First-principles data

According to r2SCAN meta-GGA, the neutral argon interstitial in GaIr2Sr2Si [P4mm] (24-atom cell, from the pure elements) has a formation enthalpy of 2.59 eV.

At the r²SCAN+rVV10 level, strontium at the cesium position in Cs2Ge3Te5 [C2/m] (1 in 6) (remark: doubtful: it includes the strain energy of another functional's geometry) shows an energy of substitution of -0.92 eV.

According to DFT-LDA, the (11-20) surface of Zn3HgS3Te [P3m1] (4.0 Å film) has an electron affinity of 3.66 eV.

According to vdW-DF2, strontium at the lanthanum position (14-fold site) in Ga2NiPd3La2 [P3m1] (1 in 8) has a mean density of states in a window of roughly ±0.4 eV centred on EF of 0.593 states/eV per atom.

At the r²SCAN+rVV10 level, the (11-20) surface of PbGeTeO6 [P312] (5.1 Å film) shows a surface energy of 0.97 J/m².

At the r²SCAN+SOC level, phosphorus at the arsenic position (site 3 of 3) in Ni3NbCa2As4 [C222] (1 in 12) shows a mean density of states in a window of roughly ±0.4 eV centred on EF of 0.463 states/eV per atom.

At the r²SCAN+rVV10 level, tellurium at the bromine position in Y2O2BrI [P4mm] (1 in 4) shows an energy of substitution of 3.00 eV.

According to DFT (PBEsol), the (100) surface of Sn3Ru4Sc [I4/mmm] (9.0 Å film) has a work function Φ of 4.61 eV.